amorphous In-Ga oxide (In:Ga = 2:1), O atom (neighbours In at 2.07 Å (which has 5 O), In at 2.15 Å (6 O), In at 2.33 Å (7 O), In at 2.38 Å (7 O); 3.71 Å from the defect) at an O vacancy holding one H (charge 0; as H on metal; the missing O was bonded to 2 In and 2 Ga; nearest metals In at 1.8 Å, Ga at 2.1 Å, In at 2.5 Å, Ga at 2.9 Å and In at 3.0 Å) by LAK on r2SCAN geometries (remark: not checked against measurements; a learned potential made the glass; it may ionize in a larger cell; this form is never the stable one in HSE06) → oxygen-17 isotropic hyperfine coupling (HFC) -28.3 MHz, smallest-magnitude principal value of the ¹⁷O hyperfine tensor -19.5 MHz, ¹⁷O hyperfine coupling Ayy (intermediate-magnitude principal value) -19.7 MHz, principal value of A(¹⁷O) with the largest magnitude -45.5 MHz
distorted form of the adsorbate-free c-TaN(100) surface, surface Ta atom (bonded to 5 N, and to F of the adsorbate; 0.6 Å below the adsorbate-free surface's top heavy atom; one of 3 alike) beside intact adsorbed WF6, adsorbed at an areal density of 0.65/nm² by r2SCAN on r2SCAN+rVV10 geometries (remark: the thin slab distorts; the surface is metastable, as it has a lower form; a lower magnetic state wasn't used; a bond of the surface opens) → ground-state Bader charge of Ta 1.99 e, Ta Bader charge (core-hole state, incl. hole charge) 1.49 e, initial-state Ta 4f7/2 CLS range over like atoms (max − min) 0.17 eV
clean GaP(110) surface, etch step *PH2 + *PH → *P + PH3(g) (PH3 forming from PH2 and a neighbouring PH; once the site has reacted with 3 HBr), simulation box with 1.25 nm² in-plane area by r2SCAN+rVV10 (remark: the product's form varies between like surfaces) → post-reaction outward dipole of the simulation cell minus that of the pre-reaction surface (any gas-phase product excluded) -0.23 e Å
monoclinic ZrO2 (P21/c), Pd on Zr's site, charge -1, spin 1/2, about C1 symmetry, nucleus: O with 2 Zr at 2.00 to 2.08 Å and 1 Pd at 2.24 Å, 2.24 Å from the atom with the most spin by PBEsol on HSE06 geometries → ¹⁷O Fermi contact term -81.2 MHz, axial component of the ¹⁷O hyperfine tensor, (A∥ − A_iso)/2 -20.4 MHz, ¹⁷O quadrupole coupling constant -3.26 MHz, N↑ − N↓ in the atom's Voronoi cell 0.138 electrons
monoclinic HfO2 (P21/c), Y on Hf's site next to interstitial H, in its lowest form at each charge by DD-r2SCAN (remark: the pair may not be bound; not checked against measurements) → Ω_rel for q = -2 with EF at the valence-band maximum 11.9 Å^3, Ω_rel for q = -2 with EF at the conduction-band minimum 9.4 Å^3, change in formation energy per unit tensile biaxial strain in the (001) plane for charge state -2 with the Fermi level at the valence band maximum -194 meV/%, linear coefficient of E_f(ε) for uniaxial stress in the [100] direction, ε > 0 in tension, charge state -2, εF at the VBM -145 meV/%
bcc Mo Σ13 (510)[001] symmetric tilt grain boundary containing Hf, most stable site, solute coverage of 1 atom per 0.76 nm² by r2SCAN → shortest Hf–Mo interatomic distance involving the solute 2.99 Å, atoms-in-molecules (AIM) charge of the Hf solute atom 1.35 e, V_Vor(Hf solute) 20.0 Å^3
elementary step SiH₂Cl₂* → SiH₂Cl* + Cl* on the Si termination of tetragonal WSi₂(112) at 6.4 nm⁻² Br precoverage, slab area 1.24 × 10⁻¹⁴ cm² per cell by r2SCAN+rVV10//rev-vdW-DF2 (remark: the same calculation in rev-vdW-DF2 missed its lab check on clean surfaces' barriers; the layer has a lower arrangement that the search missed; the surface itself rearranges) → transition-state energy referenced to the vapor-phase reactant 1.62 eV, transition-state energy relative to that on the clean surface, both referenced to the gas phase 1.44 eV
Ge-H bond oxidation by aqueous ClO⁻ (SiGe cluster model Ge(SiH₃)₃-H), 3 extra explicit waters, c(etchant) = 1 mol/L, oxidation in one step by r2SCAN-D4/SMD//B3LYP-D4 (remark: this method missed its lab check) → free energy of the pre-reaction complex with respect to the isolated reactants at 25 °C 38.6 kJ/mol, Gibbs energy of the transition state relative to the separated reactants (Ge-O forms, H-O forms, Ge-H breaks and O-Cl breaks, 25 °C) 60.7 kJ/mol, ΔGPC relative to isolated reactants (T = 25 °C) -299.1 kJ/mol
β-Si3N4(0001) with 6.0 NH2 and 6.0 NH per nm², band of the bend of CH bonded to two C (the 7th highest in wavenumber of 9 such; one mode per cell) at the reacting site after the step N-H* + SiPh(OMe)3 → N-SiPh(OMe)2* + MeOH, 1.5 nm² cell by r2SCAN+rVV10 (remark: not checked against measurements; the product may have lower forms) → absolute IR intensity A per cell (E-field perpendicular to the surface) 0.4 km/mol
antiferrodistortive SrTiO₃, Au dopant on a Ti site, net charge -3 e by r2SCAN → average Bader charge of 2 O atoms 2.0 Å from the defect center -1.15 e, average Bader charge of 2 O atoms 2.4 Å from the defect center -1.20 e, average Bader charge of 2 Sr atoms 2.9 Å from the defect center 1.57 e, average Bader charge of 2 O atoms 2.9 Å from the defect center -1.18 e, average Bader charge of 2 Ti atoms 3.3 Å from the defect center 2.27 e, average Bader charge of 2 O atoms 3.4 Å from the defect center -1.31 e
diamond cubic Si, Bi substitutional next to an Au substitutional, charge +1, spin 3/2, about C3v symmetry, nucleus: Si with 4 Si at 2.34 to 2.36 Å, 3.91 Å from the atom with the most spin, mean of 6 alike by HSE06 (remark: the ground state is unsure; the isotropic part lacks core polarization) → weakest principal silicon-29 hyperfine coupling -0.78 MHz, ²⁹Si principal hyperfine coupling constant (intermediate in magnitude) -0.86 MHz, ²⁹Si HF tensor principal value Aii (largest in magnitude) -4.77 MHz
HfSiO₄ (I4₁/amd), Ti dopant on a Hf site next to a Si-on-Hf antisite defect, charge -1, spin 1/2, about Cs symmetry, nucleus: Si with 5 O at 1.69 to 1.94 Å and 1 Si at 2.55 Å, part of the defect, 3.31 Å from the atom with the most spin by HSE06 (remark: the isotropic part lacks core polarization) → isotropic hyperfine constant a(²⁹Si) -3.77 MHz, ²⁹Si anisotropic hyperfine parameter b (with A∥ = a + 2b) -0.76 MHz
Ru(0001) with 0.25 ML of O in hcp hollows, (2×2), band of the C-H stretch of CH3 bonded to N (mixed with the antisymmetric C-H stretch of CH3 bonded to N; the 2nd highest in wavenumber of 4 such; 2 modes per cell) at the reacting site after the step Hf(NMe2)4 → Hf(NMe2)3* + NMe2*, computational cell 1.0 nm² in area by r2SCAN+rVV10 (remark: the product may have lower forms) → mean length of the bonds involved in the stretch 1.101 Å, Cartesian harmonic force constant k coupling the two atoms along their bond 27.5 eV/Å², portion of the band attributable to the stated motion 66 %
gas-phase ligand-exchange reaction MoOF₄ + SiH₂I₂ → MoOF₃I + SiH₂FI by transition-state theory with Eckart tunneling on ωB97M-V//ωB97X-D3(BJ) (remark: not checked against measurements; part of the path wasn't followed, so the barrier may be higher) → log₁₀ of the second-order rate constant (cm³ molecule⁻¹ s⁻¹) in the infinite-pressure limit at 100 °C -21.6, log₁₀ of the second-order rate constant (cm³ molecule⁻¹ s⁻¹) in the infinite-pressure limit at 200 °C -20.2, log₁₀ of the second-order rate constant (cm³ molecule⁻¹ s⁻¹) in the infinite-pressure limit at 300 °C -19.3, log₁₀ of the second-order rate constant (cm³ molecule⁻¹ s⁻¹) in the infinite-pressure limit at 400 °C -18.6
gaseous HfCl3(NCO), name: trichloro(isocyanato)hafnium by G0W0@ωB97X-D3(BJ)//ωB97X-D3(BJ) (remark: not checked against measurements) → electron binding energy of occupied level 7, numbered downward from the highest with degenerate levels taken together 14.1 eV, electron binding energy of occupied level 8, numbered downward from the highest with degenerate levels taken together 16.5 eV, electron binding energy of occupied level 9, numbered downward from the highest with degenerate levels taken together 17.1 eV, electron binding energy of occupied level 10, numbered downward from the highest with degenerate levels taken together 18.3 eV, electron binding energy of occupied level 11, numbered downward from the highest with degenerate levels taken together 25.0 eV, electron binding energy of occupied level 12, numbered downward from the highest with degenerate levels taken together 29.0 eV
[CH3][N]1[SiH]2[N]([CH3])[C]12[CH3] adsorbed on Ni/Si-terminated NiSi(010) (axes b < a < c) by detailed balance with unit sticking on rev-vdW-DF2 (remark: this method missed its lab check on binding energies; a pose with a barely broken bond is lower; some starts fell apart, so it may be short-lived) → log10 k_des (s⁻¹) at 200 °C -12.7, log10 k_des (s⁻¹) at 300 °C -6.7, log10 k_des (s⁻¹) at 400 °C -2.6
SiF₂CH₃* dissociation to SiFCH₃* + F* at the (111) surface of platinum by rev-vdW-DF2 (remark: not checked against measurements) → ΔrE for separately adsorbed species 1.49 eV
amorphous multicomponent oxide with In, Ga and Zn cations in a mole ratio of 5:1:6, Zn atom (bonded to 4 O; 3.99 Å from the defect) at interstitial H (charge +1; as a hydroxyl; nearest metals Ga at 2.6 Å, In at 2.7 Å, In at 2.8 Å, In at 2.9 Å and Zn at 3.3 Å) by r2SCAN (remark: not checked against measurements; a learned potential made the glass; without the cell's charged background, about 0.2 eV higher per unit of positive charge; with the core hole its sign may differ) → Zn 1s binding energy shift without final-state effects, relative to the Zn average in the defect-free film 0.25 eV, initial-state ΔBE(Zn 1s) vs. the same atom without the defect -0.02 eV
α-cristobalite SiO₂ (101) with silanol number αOH = 4.9 nm⁻² (single silanols), C atom (in a molecule with no bond to the surface; bonded to O and Co; one of 6 alike) of intact adsorbed dicobalt hexacarbonyl tert-butylacetylene, adsorbed at an areal density of 0.61/nm² by HSE06 ΔSCF on r2SCAN+rVV10 geometries (remark: not checked against measurements; less sure, as electrons probably drifted into a level that the hole pulls down) → core-level C 1s binding-energy shift (relative to C bonded to O and Co in gaseous CCTBA, a mean over 6 such atoms) -0.36 eV
bare GaAs(110), surface Ga atom (bonded to 3 As, and to N of the adsorbate; 0.2 Å below the adsorbate-free surface's top heavy atom; one of 2 alike) beside intact adsorbed Zr(NMe2)4, coverage 0.74 per nm² by PBEsol ΔSCF on r2SCAN+rVV10 geometries (remark: its lab check passed, but had no case like this) → Ga 2p3/2 CLS relative to the substrate component -0.03 eV
Al₂SbAs (P4̄m2), Cd dopant on an Al site, ordered alloy, elemental reference states for all atomic chemical potentials by HSE06 (remark: not converged with the cell's size; not checked against measurements) → formation energy at the VBM for charge state 0 1.27 eV
Ni₂Al₃ (P3̄m1), vacancy-mediated migration of W, substitutional on the Al site, paired with V_Al by PBEsol on r2SCAN geometries (remark: the same calculation in r2SCAN missed its lab check) → diffusion activation energy at constant vacancy concentration 0.85 eV
a-In-Zn-O (cation ratio In:Zn = 2:1), Zn atom (bonded to 4 O; to 5 O without the defect; 3.98 Å from the defect) at interstitial H (charge -1; as a hydroxyl; nearest metals In at 2.4 Å, In at 2.7 Å, In at 2.7 Å, In at 3.3 Å and In at 3.4 Å) by r2SCAN (remark: such values missed their lab check; a learned potential made the glass; it may ionize in a larger cell; metals trap two of the electrons, and in HSE06 such forms are almost never as stable as charge +1; the sign means little, as η is near 1) → QCC C_Q for Zn-67 -30.2 MHz, η (EFG) 0.96
the aqueous cleavage of the Sc-O bond of ScF2(H2O)-OSc(OH)2(H2O) (a cluster model of Sc2O3) by OH⁻, 3 further explicit waters, etchant at 1 mol/L, hydrolysis by LC-ωPBE-D3(BJ)/SMD//B3LYP-D4 (remark: this method missed its lab check; the metal has fewer neighbors than in many solids, so may react far more easily than its film; the metal may hold too few waters; ωB97M-V's barriers on metals are below measured ones; forms with a further bridge, which can be much lower, were left out) → overall free-energy barrier ΔG‡ (25 °C, largest climb from the reactants or any earlier minimum) 37.7 kJ/mol, log10 of the per-bond transition state theory rate in s⁻¹ at 25 °C in 1 M etchant 6.2